DFT results

Ba2BeN2 in I4/mmm, +0.75% uniaxial strain along [100]; HSE06 hybrid DFT; computed energy band gap: 1.58 eV
Al₅N₄As in I4̄m2, No. 119; r2SCAN meta-GGA; density: 3.597 g cm⁻³; average nearest-neighbor distance ⟨d_NN⟩: 1.965 angstrom; unit-cell parameter a: 3.252 angstrom; lattice constant c: 23.20 angstrom; average As-site bond length (4 nearest neighbors): 2.349 angstrom
AlB2P3 in P3m1, at 8 GPa; PET-OMAD-S (machine-learned potential); lowest optical phonon frequency at Γ (imaginary shown as negative): 101.4 cm^-1
InGaN₂ in P3m1, No. 156, at 6 GPa; B1WC; mean atomic volume: 12.8 Å³/atom